{"compound": "Al3In3Pt4", "space_group": "Cm", "method": "rSCAN", "D(E) averaged from about 0.4 eV below to about 0.4 eV above EF [states/eV per atom]": 0.190}
{"compound": "AlPd6Ta", "space_group": "P4/mmm", "system": "neutral tantalum-on-aluminum antisite, 32 atoms per supercell", "method": "SOGGA11", "D(E) averaged from about 0.4 eV below to about 0.4 eV above EF [states/eV per atom]": 0.516}